Computed values

With DFT (r2SCAN), we obtain for AlCu2Ni6 in P42/mnm, No. 136 an average QTAIM charge of Ni of -0.27 e, an average QTAIM charge of Cu of -0.21 e and an average QTAIM charge of Al of 2.01 e.
Calculations on PdHfAs in I4/mmm, No. 139 with DFT (r2SCAN) yield an average QTAIM charge of Hf of 1.67 e, an average QTAIM charge of Pd of -0.40 e and an average QTAIM charge of As of -1.26 e.
Calculations on BaCa2Ag in P4/mmm with DFT (r2SCAN) yield an average QTAIM charge of Ba of 0.41 e, an average QTAIM charge of Ca of 0.73 e and an average QTAIM charge of Ag of -1.88 e.
Calculations on Na5SiAs3 in P21/c, No. 14 with DFT (r2SCAN) yield an average QTAIM charge of Na of 0.81 e, an average QTAIM charge of Si of 0.99 e and an average QTAIM charge of As of -1.68 e.
Calculations on Pt6RhSc in P4/mmm, No. 123 with DFT (r2SCAN) yield an average QTAIM charge of Sc of 1.71 e, an average QTAIM charge of Rh of 0.30 e and an average QTAIM charge of Pt of -0.34 e.
Calculations on C4H6FO6Tb in C2/m, No. 12 with r2SCAN+rVV10 yield an average QTAIM charge of Tb of 2.35 e, an average QTAIM charge of H of 0.28 e, an average QTAIM charge of C of 1.10 e, an average QTAIM charge of O of -1.26 e and an average QTAIM charge of F of -0.80 e.
Calculations on V6MoRu5 in Cmmm with DFT (r2SCAN) yield an average QTAIM charge of V of 1.05 e, an average QTAIM charge of Mo of -0.42 e and an average QTAIM charge of Ru of -1.17 e.
With DFT (r2SCAN), we obtain for Sr2Pd4Ge3Sb in P-4m2 an average QTAIM charge of Sr of 1.42 e, an average QTAIM charge of Pd of -0.68 e, an average QTAIM charge of Ge of -0.03 e and an average QTAIM charge of Sb of -0.02 e.
With DFT (r2SCAN), we obtain for Ca2MgIr4P3 in P-4m2 an average QTAIM charge of Ca of 1.41 e, an average QTAIM charge of Mg of 1.59 e, an average QTAIM charge of Ir of -0.87 e and an average QTAIM charge of P of -0.30 e.
Calculations on BiAlSeCl4 in I-4 with r2SCAN+rVV10 yield an average QTAIM charge of Bi of 1.33 e, an average QTAIM charge of Al of 2.46 e, an average QTAIM charge of Se of -0.59 e and an average QTAIM charge of Cl of -0.80 e.
Calculations on Co2Bi2O7 in Fd-3m, No. 227 with r2SCAN+U yield an average QTAIM charge of Bi of 2.11 e, an average QTAIM charge of Co of 1.58 e and an average QTAIM charge of O of -1.05 e.
With r2SCAN+U, we obtain for CrSrF5 in P212121, No. 19 an average QTAIM charge of Sr of 1.77 e, an average QTAIM charge of Cr of 2.05 e and an average QTAIM charge of F of -0.76 e.